Computed values

At the GGA-PBE level, the (1 0 1) surface of Ir-Be compound Ir₂Be (I4/mcm) shows an E_vac − EF of 5.1 eV. At the r²SCAN level, the (10-10) surface of strontium iridium boride (Sr₂IrB) (P-3m1) shows an E_vac − EF of 2.0 eV.